| Compound | System | Theory | Remark | Intrinsic coercive field from max. dE/dP along the path, forward switching [MV/cm] | Intrinsic switching field from the maximum slope of the energy path, backward [MV/cm] |
|---|---|---|---|---|---|
| polar Pca2₁ ZrO2 with cation-site Sc and anion-site Cl fractions of 3.12% and 1.56% respectively | zero stress, single Zr31ScO63Cl SQS, homogeneous polarization switching via Pbcm, O ions crossing the cation planes | DFT (LDA) | the same calculation in r2SCAN+rVV10 missed its lab check; real films switch at far lower fields | 13.0 | 13.0 |